K2AgCuTe2 (P-6m2)
functional: PET-MAD-S 1.6+D3(BJ) (machine-learned potential)
Hill-averaged shear modulus GH: 18.69 GPa
VRH-averaged elastic modulus E: 46.31 GPa
C11: 80.53 GPa
C12: 33.31 GPa
C13: 12.64 GPa
C33: 29.70 GPa

Rb4HCl2Br (P2/m), -0.5% uniaxial strain along [100]
functional: HSE06 hybrid DFT
calculated E_gap: 4.46 eV

BaSr2MgTe4 (Cmmm)
functional: DFT (PBEsol)
static εr: 15.4

Cs2GeCl5I (I4mm), -0.75% equibiaxial strain in (110)
functional: r2SCAN meta-GGA
remark: without LO-TO splitting
maximum zone-center phonon frequency (no LO-TO splitting): 298 cm^-1

TiCuAl (Imma)
functional: BEEF-vdW
net magnetic moment μ: 0.37 Bohr magnetons per atom

InZrPd2 (P4/mmm)
functional: DFT (PBEsol)
basal-plane resistivity scaling figure of merit (ρ0λ): 13.68 10⁻¹⁶ Ω m²
ρ × λ parallel to the c axis: 19.64 10⁻¹⁶ Ω m²

Cs5CuSb2 (R-3m)
functional: DFT (PBEsol)
electron effective mass m*: 0.20 m_e

AgAlGeO4 (I-4)
functional: r2SCAN meta-GGA
static εr: 6.7

K6O2S (P-31m), at a pressure of 3 GPa
functional: DFT-LDA
min. optical phonon freq. at Γ (imag. as negative): -60.13 cm^-1

Li2AlF6 (P-3m1)
functional: SevenNet-l3i5 (machine-learned potential)
B0: 26 GPa

RhSi2 (Fm-3m)
functional: r2SCAN meta-GGA
calculated density: 5.888 g cm⁻³
mean nearest-neighbor separation: 2.442 Å
lattice parameter a: 5.641 Å
average nearest-neighbor distance at the 4-coordinate Si site: 2.442 Å

ScZnGa5 (P4/mmm)
functional: DFT (PBEsol)
remark: without LO-TO splitting
maximum zone-center phonon frequency (no LO-TO splitting): 235 cm^-1